First-principles data

HSE06 predicts that NaLu₂NbO₆ (#146) has a computed direct gap Eg,dir of 5.554 eV, a G_Hill of 59.43 GPa, a Young's modulus E in the Hill approximation of 150.9 GPa, an elastic stiffness coefficient c11 of 224.7 GPa, an elastic stiffness coefficient c12 of 101.8 GPa and an elastic stiffness coefficient c13 of 51.05 GPa. PBEsol+SOC gives L12 Mn3Ge (Pm-3m) (-1% biaxial strain in the (001) plane) a net magnetic moment μ of 1.77 Bohr magnetons per atom. Experimentally, unstrained Mn3Ge (D0_22, I4/mmm) has a saturation moment per atom of 0.23 μB (298 K, composition Mn3.4Ge). r2SCAN predicts that YCo4Ga (F-43m) (-3% uniaxial strain along [001]) has a min. optical phonon freq. at Γ (imag. as negative) of 103.1 cm^-1. r2SCAN gives Ag₂SnTeO₆ (#146) an atomic volume of 13.9 Å^3/atom. HSE06 gives LaW2Al4 (I4/mmm) an elastic stiffness coefficient c33 of 345.5 GPa, an elastic stiffness coefficient c44 of 65.80 GPa, a Poisson's ratio νH in the Hill approximation of 0.248, a polycrystalline longitudinal sound velocity of 5.655 km s⁻¹, a vt (polycrystal) of 3.276 km s⁻¹ and a Debye characteristic temperature from elastic data of 413.9 K. HSE06 predicts that BaPbWO₆ (#149) has a computed direct gap Eg,dir of 2.688 eV. r²SCAN+SOC gives In₃Sc₂Os (#123) a density of states within about 0.2 eV of the Fermi energy of 0.475 states/eV per atom. PET-OMat-S (machine-learned potential) gives La₂Ag₃Zn (#8) a G_Hill of 16.46 GPa, a Young's modulus E in the Hill approximation of 44.76 GPa, a Poisson's ratio νH in the Hill approximation of 0.360, a polycrystalline longitudinal sound velocity of 3.140 km s⁻¹, a vt (polycrystal) of 1.469 km s⁻¹ and a Debye characteristic temperature from elastic data of 170.2 K.